VASP (PBEsol with hybrid band edges) predicts that SnSe with Na impurities at 10^17.2 cm⁻³, grown at 450 °C under conditions corresponding to 1 on a scale from anion-poor (0) to anion-rich (1) has a log10 of the free hole concentration p in cm⁻³ of 18.80, a log10(compensating charge concentration [cm^-3]) of 13.37 and a supersaturation in energy terms of -0.562 eV.
HSE (33% exact exchange) defect energies in mass action gives GaSb with 40% AlSb, doped with 10^19.33 cm⁻³ Ge, grown at 700 °C with anion share 0 and 10^−3 bar of hydrogen, annealed at 350 °C a log10 of the free hole concentration p in cm⁻³ of 19.33, a log10(compensating charge concentration [cm^-3]) of 15.69 and a supersaturation in energy terms of -0.339 eV.
VASP (PBEsol with hybrid band edges) predicts that ZnTe with 11% ZnSe, doped with 10^17.3 cm⁻³ Li, grown at 1000 °C with anion share 0.8 has a log10 of the free hole concentration p in cm⁻³ of 17.60, an acceptor ionization energy of 0.0488 eV, a log10 of the solubility limit in cm⁻³ of 21.06 and a supersaturation in energy terms of -0.908 eV.
VASP (PBEsol with hybrid band edges) gives WS2 with Ta impurities at 10^20.7 cm⁻³, grown at 1000 °C under conditions corresponding to 0.5 on a scale from anion-poor (0) to anion-rich (1) a log10 of the free hole concentration p in cm⁻³ of 20.70 and a supersaturation in energy terms of 0.147 eV.
Our DFT code (r2SCAN) gives GaAs, doped with 10^16 cm⁻³ Cd, grown at 1000 °C with anion share 0.75 a log10 of the free hole concentration p in cm⁻³ of 15.98, a log10(compensating charge concentration [cm^-3]) of 15.2, a log10 of the solubility limit in cm⁻³ of 20.19 and a supersaturation in energy terms of -1.54 eV.
VASP (PBEsol with hybrid band edges) predicts that 4H-SiC, doped with 10^19.6 cm⁻³ Al, grown at 1800 °C with anion share 1 and 10^−1 bar of hydrogen, annealed at 1200 °C (remark: hydrogen from H2 or its compound with the anion, whichever gives it the lower chemical potential) has a log10 of the free hole concentration p in cm⁻³ of 17.17, an acceptor ionization energy of 0.354 eV and a supersaturation in energy terms of -0.144 eV.
Our DFT code (r2SCAN) predicts that niobium-doped WS2 containing 8 mol% WSe2, with a dopant concentration of 10^20.7 cm⁻³, grown at 650 °C and anion share 0.75 has a log10 of the free hole concentration p in cm⁻³ of 20.70, an acceptor ionization energy of 0.108 eV and a supersaturation in energy terms of 0.0961 eV.
VASP (PBEsol with hybrid band edges) gives zinc-doped AlAs with a dopant concentration of 10^19.35 cm⁻³, annealed at 400 °C after growth at 500 °C, an anion share of 0.6 and a hydrogen partial pressure of 10^−1 bar a log10 of the free hole concentration p in cm⁻³ of 16.39, a log10(compensating charge concentration [cm^-3]) of 18.89 and a supersaturation in energy terms of 0.176 eV.
VASP (PBEsol with hybrid band edges) gives BP–BAs alloy (40% BAs) doped with Be to 10^18.92 cm⁻³, grown at 900 °C, anion share 0 and a hydrogen partial pressure of 10^−3 bar, with a post-growth anneal at 575 °C a log10 of the free hole concentration p in cm⁻³ of 18.77, a log10(compensating charge concentration [cm^-3]) of 13.39 and a supersaturation in energy terms of 0.0965 eV.
Our DFT code (r2SCAN) gives sodium-doped SnSe containing 30 mol% SnS, with a dopant concentration of 10^19 cm⁻³, grown at 600 °C and anion share 1 a log10 of the free hole concentration p in cm⁻³ of 20.23, a log10(compensating charge concentration [cm^-3]) of 14.62, a log10 of the solubility limit in cm⁻³ of 20.56 and a supersaturation in energy terms of -0.381 eV.
Our DFT code (r2SCAN) predicts that GaAs with Zn impurities at 10^17 cm⁻³, grown at 800 °C under conditions corresponding to 0 on a scale from anion-poor (0) to anion-rich (1) has a log10 of the free hole concentration p in cm⁻³ of 17.44, an acceptor ionization energy of 0.0222 eV, a log10 of the solubility limit in cm⁻³ of 19.81 and a supersaturation in energy terms of -0.970 eV.
Our DFT code (r2SCAN) gives ZnTe with As impurities at 10^17 cm⁻³, grown at 1000 °C under conditions corresponding to 0.2 on a scale from anion-poor (0) to anion-rich (1) a log10 of the free hole concentration p in cm⁻³ of 18.08, an acceptor ionization energy of 0.0447 eV, a log10 of the solubility limit in cm⁻³ of 20.50 and a supersaturation in energy terms of -1.51 eV.
VASP (PBEsol) gives CuGaSe2 containing 10^18.8 Li atoms/cm³, grown at 950 °C, anion richness 1 (0 = anion-poor, 1 = anion-rich) and copper share 1 a log10 of the free hole concentration p in cm⁻³ of 21.07, a log10(compensating charge concentration [cm^-3]) of 19.95 and a supersaturation in energy terms of -0.784 eV.
VASP (PBEsol with hybrid band edges) predicts that CdTe with Cu impurities at 10^18.5 cm⁻³, grown at 700 °C under conditions corresponding to 0.9 on a scale from anion-poor (0) to anion-rich (1) has a log10 of the free hole concentration p in cm⁻³ of 17.21, an acceptor ionization energy of 0.143 eV, a log10(compensating charge concentration [cm^-3]) of 17.72 and a supersaturation in energy terms of -0.111 eV.
VASP (PBEsol) predicts that ZnTe with N impurities at 10^16.89 cm⁻³, grown at 1000 °C under conditions corresponding to 0.31 on a scale from anion-poor (0) to anion-rich (1) has a log10 of the free hole concentration p in cm⁻³ of 18.61, an acceptor ionization energy of 0.0447 eV, a log10(compensating charge concentration [cm^-3]) of 14.15 and a supersaturation in energy terms of -0.343 eV.
Our DFT code (r2SCAN) predicts that niobium-doped MoS2 with a dopant concentration of 10^19 cm⁻³, annealed at 425 °C after growth at 900 °C, an anion share of 0.4 and a hydrogen partial pressure of 10^−3.5 bar (remark: hydrogen from H2 or its compound with the anion, whichever gives it the lower chemical potential) has a log10 of the free hole concentration p in cm⁻³ of 18.46, a log10 of the solubility limit in cm⁻³ of 20.45 and a supersaturation in energy terms of -0.749 eV.
VASP (PBEsol) gives GaP with Be impurities at 10^17.25 cm⁻³, grown at 750 °C under conditions corresponding to 0.2 on a scale from anion-poor (0) to anion-rich (1) a log10 of the free hole concentration p in cm⁻³ of 17.22, an acceptor ionization energy of 0.0392 eV and a supersaturation in energy terms of -1.05 eV.
VASP (PBEsol with hybrid band edges) gives cubic BN:Be (N_Be = 10^20 cm⁻³, T_growth = 1400 °C, anion share = 1) a log10 of the free hole concentration p in cm⁻³ of 15.53, a log10(compensating charge concentration [cm^-3]) of 19.38 and a supersaturation in energy terms of 1.13 eV.
VASP (PBEsol) gives GaP–AlP alloy (5% AlP) doped with Be to 10^19.3 cm⁻³, grown at 720 °C, anion share 0.9 and a hydrogen partial pressure of 10^−1 bar, with a post-growth anneal at 550 °C a log10 of the free hole concentration p in cm⁻³ of 19.30, a log10 of the solubility limit in cm⁻³ of 19.19 and a supersaturation in energy terms of 0.0422 eV.
HSE (33% exact exchange) defect energies in mass action gives GaSb with Cd impurities at 10^19 cm⁻³, grown at 525 °C under conditions corresponding to 0.91 on a scale from anion-poor (0) to anion-rich (1) a log10 of the free hole concentration p in cm⁻³ of 19.00, a log10(compensating charge concentration [cm^-3]) of 14.87, a log10 of the solubility limit in cm⁻³ of 19.79 and a supersaturation in energy terms of -0.288 eV.
VASP (PBEsol with hybrid band edges) predicts that GaSb (Mg doping 10^20.4/cm³, O doping 10^15/cm³, growth temp. 475°C, anion share 0.9) has a log10 of the free hole concentration p in cm⁻³ of 19.75, a log10(compensating charge concentration [cm^-3]) of 19.82 and a supersaturation in energy terms of 1.36 eV.
VASP (PBEsol with hybrid band edges) predicts that CdTe with 50% ZnTe, doped with 10^20 cm⁻³ P, grown at 1000 °C with anion share 0 and 10^0 bar of hydrogen, annealed at 400 °C has a log10 of the free hole concentration p in cm⁻³ of 19.25, an acceptor ionization energy of 0.0472 eV, a log10(compensating charge concentration [cm^-3]) of 19.89 and a supersaturation in energy terms of 0.209 eV.
Our DFT code (r2SCAN) predicts that germanium containing 10^20.5 gallium atoms per cm³ and grown at 900 °C has a log10 of the free hole concentration p in cm⁻³ of 20.50.
Our DFT code (r2SCAN) gives BAs with Be impurities at 10^19.3 cm⁻³, grown at 900 °C under conditions corresponding to 1 on a scale from anion-poor (0) to anion-rich (1) a log10 of the free hole concentration p in cm⁻³ of 19.30, an acceptor ionization energy of 0.0464 eV, a log10 of the solubility limit in cm⁻³ of 19.52 and a supersaturation in energy terms of -0.107 eV.
VASP (PBEsol) predicts that 4H-SiC:Ga ([Ga] = 10^17 cm⁻³, growth temperature 2000 °C, anion share 1) has a log10 of the free hole concentration p in cm⁻³ of 16.73, a log10(compensating charge concentration [cm^-3]) of 14.17 and a supersaturation in energy terms of -1.32 eV.
Our DFT code (r2SCAN) predicts that Si with 25% Ge, doped with 10^19.5 cm⁻³ Ga, grown at 900 °C has a log10 of the free hole concentration p in cm⁻³ of 19.50, an acceptor ionization energy of 0.0320 eV and a supersaturation in energy terms of -0.402 eV.
HSE (25% exact exchange in Si, 33% in Ge) defect energies in mass action gives Si, doped with 10^19.15 cm⁻³ B, grown at 1200 °C a log10 of the free hole concentration p in cm⁻³ of 19.15, a log10 of the solubility limit in cm⁻³ of 19.68 and a supersaturation in energy terms of -0.230 eV.
VASP (PBEsol) predicts that sodium-doped SnS containing 30 mol% SnSe, with a dopant concentration of 10^19.6 cm⁻³, grown at 300 °C and anion share 1 has a log10 of the free hole concentration p in cm⁻³ of 19.61, an acceptor ionization energy of 0.00142 eV and a supersaturation in energy terms of -0.169 eV.
Our DFT code (r2SCAN) predicts that AlP–GaP alloy (10% GaP) doped with Mg to 10^18.5 cm⁻³, grown at 480 °C, anion share 0.6 and a hydrogen partial pressure of 10^−3.5 bar, with a post-growth anneal at 350 °C has a log10 of the free hole concentration p in cm⁻³ of 17.10, a log10(compensating charge concentration [cm^-3]) of 17.99 and a supersaturation in energy terms of 0.484 eV.
Our DFT code (r2SCAN) gives zinc-doped GaAs containing 47 mol% AlAs, with a dopant concentration of 10^18.4 cm⁻³, grown at 750 °C and anion share 0.55 a log10 of the free hole concentration p in cm⁻³ of 18.17, an acceptor ionization energy of 0.0512 eV and a supersaturation in energy terms of -0.763 eV.
Our DFT code (r2SCAN) predicts that GaSb with 43% GaAs, doped with 10^19.89 cm⁻³ Zn, grown at 700 °C with anion share 0.55 has a log10 of the free hole concentration p in cm⁻³ of 19.89, a log10(compensating charge concentration [cm^-3]) of 13.34, a log10 of the solubility limit in cm⁻³ of 20.69 and a supersaturation in energy terms of -0.469 eV.
VASP (PBEsol with hybrid band edges) predicts that beryllium-doped AlAs containing 40 mol% GaAs, with a dopant concentration of 10^18.43 cm⁻³, grown at 900 °C and anion share 0.8 has a log10 of the free hole concentration p in cm⁻³ of 18.21 and a supersaturation in energy terms of -0.596 eV.